First-principles data

Crystal  Space group  Case  Theory  Remark  Result
amorphous InGaZnO4 (cooled at 270 K/ps)  -  Zn atom (bonded to 4 O at 1.87 to 2.12 Å), defect-free, quenched sample 5  r²SCAN with semicore states  such values missed their lab check; a learned potential made the glass  quadrupole coupling C_Q of ⁶⁷Zn 31.4 MHz
CHNH₂(a) → CHNH(a) + H(a) on the Ni(111) facet  -  -  rev-vdW-DF2  not checked against measurements  reaction energy (each species adsorbed separately) -0.38 eV
the reaction MoO2Cl* → MoOCl* + O* on Mo(110) precovered with 8.0 O per nm²  -  1.12 nm² cell  optB88-vdW//rev-vdW-DF2  the same calculation in rev-vdW-DF2 missed its lab check on clean surfaces' barriers; the layer rearranges into a higher form than its reference, and a lower one may exist; the barrier may be too high, as the path starts above the reactants' lowest state; the saddle has no imaginary mode on a rigid slab  activation barrier from the adsorbed reactant 0.67 eV
wurtzite-phase GaN in which arsenic occupies 2.08% of the anion positions  -  no external stress, supercell composition Ga₄₈N₄₇As  DFT (PBEsol)  the same calculation in HSE06 missed its lab check  calculated band gap (counting any defect levels) 1.39 eV
Ga vacancy near the interface of Al2O3 on GaN(0001)  -  d = 0.8 Å from interface 1 into GaN, (0001) Ga-face of GaN abutting Al₂O₃, NN: 3 N + 1 O  hybrid DFT (HSE06)  one site in one model; the defect moves or rebonds away from this site; includes a wider rearrangement of the stack; not converged with the cell's size; this method missed its lab check; includes rebonding  mass-weighted displacement ΔQ between the charge states (+2/-2) 22.7 amu^½ Å
bare α-Al₂O₃ (0001) substrate  -  C atom (in C2H7OSi; bonded to 3 H and Si; one of 2 alike) of reacted SiMe3(OH) (split into C2H7OSi (on Al and O) and CH3 (on Al)), θ = 0.73 nm⁻²  r²SCAN+rVV10  other products may be lower  bond length C-H 1.09 Å; bond length C-Si 1.85 Å; height above the adsorbate-free surface's top heavy atom 2.7 Å
the gas-phase dissociative ionization e⁻ + SiF2Br → SiFBr + F⁺ + 2 e⁻  -  -  B2GP-PLYP-D3(BJ)//ωB97X-D3(BJ)  not checked against measurements  thermochemical threshold energy at 0 K 21.98 eV
NiSi (nickel monosilicide)  Pnma  off-center substitutional O on the Ni site, MnP-type structure, 96-site supercell  DFT (r2SCAN)  -  middle principal value of the elastic dipole tensor 2.2 eV; highest principal value of the elastic dipole tensor 7.2 eV
clean Pt(111) surface  -  surface Pt atom (bonded to 9 Pt, and to Ru of the adsorbate; level with the adsorbate-free surface's top heavy atom; one of 2 alike) beside the adsorbed product of the step RuCp2 → Ru(C5H5)* + C5H5*, θ = 0.94 nm⁻²  PBEsol ΔSCF on r²SCAN+rVV10 geometries  its lab check passed, but had no case like this; the program warned about the relaxation's electronic state; the product may have lower forms  core-level Pt 4f7/2 binding energy (from the Fermi level, calibrated to one measured line) 71.29 eV; core-level Pt 4f7/2 binding-energy shift (relative to the substrate's own line) 0.23 eV
aqueous conversion of [InF3(OH)(H2O)2]⁻ (octahedral, singlet) to [InF3(OH)]⁻ (tetrahedral, singlet)  -  H₂O(l) used to balance the equation  PBE0-D3(BJ)/SMD//B3LYP-D4 with no outer waters  not checked against measurements  standard Gibbs energy change at 25 °C -3.5 kJ/mol
gaseous Nb(O)Me2  -  name: dimethyloxoniobium  ωB97X-D3(BJ)  -  Hirshfeld charge on the Nb atom 0.79 e; Hirshfeld charge on the O atom -0.41 e; Hirshfeld charge on each methyl ligand -0.19 e; Hirshfeld spin population on the Nb atom 0.96; Hirshfeld spin population on the O atom -0.01; Hirshfeld spin population on each methyl ligand 0.02
polar orthorhombic (space group No. 29) HfO₂ co-substituted with Al (12.5% of cation sites) and Si (6.25% of cation sites) plus compensating O-site vacancies (3.12% of O sites)  -  relaxed lattice parameters and positions (zero stress), one Hf₂₆Al₄Si₂O₆₂ SQS, no configurational averaging  DFT (r2SCAN)  -  mean static permittivity (at fixed strain) 23.7; static permittivity along the long axis a (at fixed strain) 18.4; static permittivity along b (at fixed strain) 25.0; static permittivity along the polar axis c (at fixed strain) 27.7